Simulation summary

When Mg-doped tetragonal (P42/nmc) Hf$_{0.5}$Zr$_{0.5}$O$_2$ with Mg on 6.25% of cation sites and compensating vacancies on 3.12% of O sites (epitaxially strained to the (001) plane of the polar phase at 0% biaxial strain, in its own lowest-energy orientation, single Hf$_{15}$Zr$_{15}$Mg$_2$O$_{62}$ SQS) is calculated with r²SCAN+rVV10 (remark: not checked against measurements; the tetragonal cell is distorted, and is tetragonal only on average), the shortest pseudocubic lattice parameter is 5.045 angstrom, the intermediate pseudocubic lattice parameter is 5.061 angstrom and the longest pseudocubic lattice parameter is 5.220 angstrom.
When chromium-doped Hf$_{0.5}$Zr$_{0.5}$O$_2$, monoclinic P21/c polymorph, 18.8% cation-site substitution, 4.69% of O sites vacant as compensation (0 GPa, Hf$_{13}$Zr$_{13}$Cr$_6$O$_{61}$ quasirandom supercell, single configuration) is calculated with r2SCAN (remark: not checked against measurements), the shortest pseudocubic lattice parameter is 5.114 angstrom, the intermediate pseudocubic lattice parameter is 5.115 angstrom and the longest pseudocubic lattice parameter is 5.280 angstrom.
We ran PBEsol on monoclinic (P21/c) ZrO2 with Ti on 12.5% of the cation sites (clamped to the polar phase's (111) plane at +2% biaxial strain, in its own lowest orientation, one quasi-random Zr28Ti4O64 cell) (remark: not checked against measurements) and found that its shortest pseudocubic lattice parameter is 4.920 angstrom, its intermediate pseudocubic lattice parameter is 5.100 angstrom and its longest pseudocubic lattice parameter is 5.294 angstrom.
When monoclinic (P21/c) HfO2 with Zr on 25% of the cation sites, with the dopants filling adjacent cation planes in turn, normal to the polar phase's a axis (stress-free, Hf24Zr8O64 cell) is calculated with r2SCAN, the shortest pseudocubic lattice parameter is 5.123 angstrom, the intermediate pseudocubic lattice parameter is 5.193 angstrom and the longest pseudocubic lattice parameter is 5.303 angstrom.
We ran PBEsol on Ge-doped monoclinic ZrO$_2$ (P21/c) with 6.25% of cation sites substituted (epitaxially strained to the (111) plane of the polar phase at -1% biaxial strain, in its own lowest-energy orientation, single Zr$_{30}$Ge$_2$O$_{64}$ SQS) (remark: not checked against measurements; the monoclinic phase is strongly distorted) and found that its shortest pseudocubic lattice parameter is 5.056 angstrom, its intermediate pseudocubic lattice parameter is 5.156 angstrom and its longest pseudocubic lattice parameter is 5.370 angstrom.
We ran LDA on tetragonal (P42/nmc) ZrO2 with Y on 6.25% of the cation sites and compensating vacancies on 1.56% of the O sites (clamped to the polar phase's (001) plane at -1% biaxial strain, in its own lowest orientation, one quasi-random Zr30Y2O63 cell) (remark: not checked against measurements) and found that its shortest pseudocubic lattice parameter is 4.981 angstrom, its intermediate pseudocubic lattice parameter is 5.057 angstrom and its longest pseudocubic lattice parameter is 5.168 angstrom.
When tetragonal (P42/nmc) ZrO2 with Lu on 6.25% of the cation sites and compensating vacancies on 1.56% of the O sites (stress-free, one quasi-random Zr30Lu2O63 cell) is calculated with PBEsol (remark: not checked against measurements), the shortest pseudocubic lattice parameter is 5.079 angstrom, the intermediate pseudocubic lattice parameter is 5.083 angstrom and the longest pseudocubic lattice parameter is 5.157 angstrom.
When HfO$_2$ in the antipolar Pbca structure, dual-substituted on the cation sublattice with 3.12% Y and 3.12% Nb (0 GPa, Hf$_{30}$YNbO$_{64}$ quasirandom supercell, single configuration) is calculated with r²SCAN+rVV10 (remark: not checked against measurements), the shortest pseudocubic lattice parameter is 4.997 angstrom, the intermediate pseudocubic lattice parameter is 5.054 angstrom and the longest pseudocubic lattice parameter is 5.223 angstrom.